DFT results

1. Li2H6PtO6 in P-3, freestanding sheet, number of layers: 2: HSEsol electron affinity 0.82 eV
2. Ta3Mo in I4/mmm, (100) facet, 6.9 Å thin film: DFT-HSE06 (remark: doubtful: it includes the strain energy of another functional's geometry) surface energy 2.80 J/m2
3. Hf2TaNb3C6 in P-3m1, V_Nb^{×} center (site 2 of 2), 48-atom simulation cell, with respect to the elemental phases: DFT-PBEsol (remark: doubtful) formation energy 5.40 eV
4. HgZn2S3 in Imm2, (100) facet, 7.8 Å thin film: Stillinger-Weber (force field) surface energy 0.98 J/m2